At the scalar-relativistic Hartree-Fock level, an isolated system of one neutral nickel atom and one neutral yttrium atom (lowest electronic state found, relative to the separated-atom limit) (remark: not checked against measurements) shows an interaction energy (0.6 Å apart) of 984.2 eV, an interaction energy (0.7 Å apart) of 541.6 eV, an interaction energy (0.8 Å apart) of 302.3 eV, an interaction energy (0.9 Å apart) of 176.7 eV, an interaction energy (1 Å apart) of 107.4 eV and an interaction energy (1.1 Å apart) of 67.06 eV.
At the r²SCAN-D4//ωB97X-D3(BJ) level, the gas-phase dissociative electron attachment e⁻ + InMe2(SiMe3) → InMe2⁻ + SiMe3 (remark: not checked against measurements) shows a thermochemical threshold energy at 0 K of 1.24 eV.